Au5ZnAl2 in Cmmm was studied in DFT-r2SCAN, where its density equals 14.03 g/cm³, its mean distance to the nearest neighbour equals 2.714 Å, its lattice constant a equals 6.996 Å, its lattice constant b equals 8.592 Å, its lattice constant c equals 4.348 Å and its mean distance from the Au site to its 12 nearest neighbours equals 2.878 Å.
Within DFT-PBEsol, MgLaMn2Al in I-4m2 is found to have a density of 5.303 g/cm³, a mean distance to the nearest neighbour of 2.476 Å, a lattice constant a of 4.274 Å, a lattice constant c of 10.28 Å and a mean distance from the Mn site to its 5 nearest neighbours of 2.525 Å.
Within r2SCAN+D3(BJ), wurtzite beryllium selenide is found to have a density of 4.303 g/cm³, a mean distance to the nearest neighbour of 2.223 Å, a lattice constant a of 3.622 Å, a lattice constant c of 5.977 Å and a shortest distance from Be to another atom of 2.223 Å. When BeSe (sphalerite, F-43m) is measured, the density is 4.315 g/cm³.
LiInCu4 in F-43m was studied in DFT-r2SCAN, where its density equals 7.510 g/cm³, its mean distance to the nearest neighbour equals 2.586 Å, its lattice constant a equals 6.928 Å and its mean distance from the In site to its 16 nearest neighbours equals 2.905 Å.
TaRuSb in F-43m (+3.6% uniaxial strain parallel to [001]) was studied in DFT-r2SCAN, where its density equals 11.34 g/cm³, its mean distance to the nearest neighbour equals 2.679 Å, its shortest distance from Ta to its first shell of neighbours equals 2.679 Å, its longest distance from Ta to its first shell of neighbours equals 2.679 Å and its mean transverse strain equals -1.129 %.
ordered MgGe0.5Si0.5Sb2 in I-4 was studied in DFT-r2SCAN, where its density equals 4.286 g/cm³, its mean distance to the nearest neighbour equals 2.655 Å, its lattice constant a equals 6.409 Å, its lattice constant c equals 12.01 Å and its mean distance from the Sb site to its 4 nearest neighbours equals 2.721 Å.
Within DFT-r2SCAN, Hf2B in R-3m is found to have a density of 12.57 g/cm³, a mean distance to the nearest neighbour of 2.468 Å, a lattice constant a of 3.166 Å, a lattice constant c of 33.57 Å and a mean distance from the Hf site to its first shell of neighbours of 2.939 Å.
BaZnSi in P-6m2 was studied in DFT-r2SCAN, where its density equals 4.778 g/cm³, its mean distance to the nearest neighbour equals 2.840 Å, its lattice constant a equals 4.337 Å, its lattice constant c equals 4.924 Å and its mean distance from the Zn site to its 3 nearest neighbours equals 2.504 Å.
Sn2Se2S in Pm was studied in rVV10, where its density equals 5.431 g/cm³, its mean distance to the nearest neighbour equals 2.779 Å, its lattice constant a equals 7.019 Å, its lattice constant b equals 4.052 Å, its lattice constant c equals 9.461 Å and its β of the conventional cell equals 103.8 °.
Within r2SCAN+rVV10, ordered W0.5Mo0.5Te0.5Se1.5 in Pm is found to have a density of 8.097 g/cm³, a mean distance to the nearest neighbour of 2.561 Å, a lattice constant a of 5.815 Å, a lattice constant b of 3.363 Å, a lattice constant c of 13.52 Å and a β of the conventional cell of 90.02 °.
ordered Sr0.5Ca1.5Ag3In in Pm was studied in DFT-r2SCAN, where its density equals 6.087 g/cm³, its mean distance to the nearest neighbour equals 2.918 Å, its lattice constant a equals 7.514 Å, its lattice constant b equals 4.728 Å, its lattice constant c equals 8.353 Å and its β of the conventional cell equals 94.28 °.
ordered Mg0.5Zn0.5CuGa in P-3m1 was studied in DFT-r2SCAN, where its density equals 6.642 g/cm³, its mean distance to the nearest neighbour equals 2.558 Å, its lattice constant a equals 4.217 Å, its lattice constant c equals 5.784 Å and its mean distance from the Cu site to its 14 nearest neighbours equals 2.909 Å.